{"formula": "monoclinic hafnium oxide", "sg": "P2_1/c, no. 14", "case": "complex formed by N in an interstitial position and H in an interstitial position, spin state with total moment 1 μB for defect charge +1 and 0 μB for defect charge 0, metastable form of the defect at charge 0", "xc": "r2SCAN", "remark": "one charge is never the lowest (negative U); such values missed their lab check", "PL FWHM (0 K, electron capture, initial charge +1) [eV]": 0.58}
{"formula": "4H-silicon carbide", "case": "Si-site Cu, Si(h) site, total magnetization 2 μ_B (q = -1) and 1 μ_B (q = -2)", "xc": "DD-r2SCAN", "remark": "such values missed their lab check", "PL FWHM (0 K, electron capture, initial charge -1) [eV]": 0.34, "photoluminescence linewidth at 0 K for recombination of a valence-band hole with the defect in charge state -2 [eV]": 0.34}
{"formula": "β-silicon nitride", "sg": "P6_3/m, no. 176", "case": "C in an interstitial position, spin state with total moment 1 μB for defect charge -1 and 0 μB for defect charge -2, metastable form of the defect at charge -1", "xc": "HISS", "remark": "such values missed their lab check", "PL FWHM (0 K, electron capture, initial charge -1) [eV]": 0.46, "photoluminescence linewidth at 0 K for recombination of a valence-band hole with the defect in charge state -2 [eV]": 0.65}
{"formula": "wurtzite aluminum nitride", "case": "Al-site Ni, overall spin moment 2 μB when the defect charge is -1, 1 μB when it is -2", "xc": "HISS", "remark": "such values missed their lab check", "PL FWHM (0 K, electron capture, initial charge -1) [eV]": 0.52, "photoluminescence linewidth at 0 K for recombination of a valence-band hole with the defect in charge state -2 [eV]": 0.55}
{"formula": "wurtzite gallium nitride", "case": "N-site Si, spin state with total moment 1 μB for defect charge +2 and 2 μB for defect charge +1, metastable form of the defect at charge +1", "xc": "DD-r2SCAN", "remark": "it has rearranged away from the named sites; one charge is never the lowest (negative U); the same atoms are lower as another defect; such values missed their lab check", "photoluminescence linewidth at 0 K for recombination of a valence-band hole with the defect in charge state +1 [eV]": 0.36}
{"formula": "IGZO (InGaZnO4)", "sg": "P2/m, no. 10", "case": "Ga-site Rh, ordered cation arrangement, net magnetization 0 μB (q = +2), 1 μB (q = +1)", "xc": "HSE06", "remark": "such values missed their lab check", "PL FWHM (0 K, electron capture, initial charge +2) [eV]": 0.54}
{"formula": "beta-Ga2O3", "sg": "C2/m", "case": "Te on O's site, on the O site with 3 Ga neighbours at a mean 1.91 Å, net spin 0 μB at charge +2 and 1 μB at charge +1", "xc": "DD-r2SCAN", "remark": "a lower electronic state was found; one charge is never the lowest (negative U); one vibration describes it poorly; the host also self-traps holes; such values missed their lab check", "photoluminescence linewidth at 0 K for recombination of a valence-band hole with the defect in charge state +1 [eV]": 0.41}
{"formula": "diamond cubic silicon", "sg": "Fd-3m, no. 227", "case": "complex formed by C in an interstitial position and substitutional As, spin state with total moment 0 μB for defect charge +1 and 1 μB for defect charge 0, metastable form of the defect at charge 0", "xc": "DD-r2SCAN", "remark": "such values missed their lab check", "PL FWHM (0 K, electron capture, initial charge +1) [eV]": 0.04, "photoluminescence linewidth at 0 K for recombination of a valence-band hole with the defect in charge state 0 [eV]": 0.15}